| Compound | Symmetry | System | Functional | Remark | Result |
|---|---|---|---|---|---|
| ordered PtTe₁.₅Se₀.₅ | Pmc2₁ | - | GGA-PBEsol | - | Se–neighbour distance averaged over the 3 closest atoms 2.568 Å |
| Bi₂Si₃O₉ | P6₃/m | silver substitutional on bismuth (Ag_{Bi}), 1 in 4 | DSH | - | calculated largest Eg near the Fermi energy 3.473 eV; calculated energy gap between occupied and unoccupied states 2.933 eV; total magnetic moment per cell 2 μ_B; highest spin moment of any atom 0.605 μ_B |
| Hf₅CdSi₄ | P4/m | middle pair | SCAN+rVV10 | - | electronic density of states near the Fermi level (within about 0.4 eV) 0.390 states/eV per atom |
| ScZn₂Ga₂ | I4/mmm | (100)-oriented surface, 3.9 Å film | HISS | doubtful: it includes the strain energy of another functional's geometry | surface energy 1.22 J/m² |